Formula & System & Method & Remark & Result \\
\hline
interstitial O near the interface of amorphous HfO2 on amorphous InGa3Zn2O8 & 0.1 Å into the amorphous HfO2 from interface 2, bonded to 1 Hf + 2 O at charge +2, bonded to 2 Hf + 1 In at charge -2 & TASK & one site in one model; one charge is only metastable; the glass itself may hold the carrier; the same calculation in HSE06 missed its lab check & (+2/+1) charge transition level above the a-InGa3Zn2O8 VBM -0.82 eV; (+1/0) charge transition level above the a-InGa3Zn2O8 VBM -0.45 eV \\
N_O defect near the interface between amorphous Al2O3 and the amorphous InGa3Zn2O8 beneath it & 6.3 Å into the amorphous InGa3Zn2O8 from interface 1, at a site bonded to 1 Ga + 2 In + 1 Zn & HISS & one site in one model; a metastable level in HSE06; the glass itself may hold the carrier; includes a wider rearrangement of the stack; not converged with the cell's size; an unsure charge correction; its depth differs with its charge; the same calculation in HSE06 missed its lab check & (+3/+2) charge transition level above the a-InGa3Zn2O8 VBM 3.73 eV \\